4H-SiC (P63mc) with V on 1.56% of the Si sites (7.6×10²⁰ cm⁻³), periodic array of neutral dopants, site beside 4 C (quasi-cubic), at the undoped r2SCAN lattice, site symmetry m, no spin-orbit coupling / DFT (r2SCAN) (remark: not checked against measurements; another form is close in energy, and other methods may prefer it) / shift on doping of the fourth-lowest level into which the conduction band edge splits (majority spin) 0.063 eV / spectral weight of the fourth-lowest level into which the conduction band edge splits (majority spin) 33 %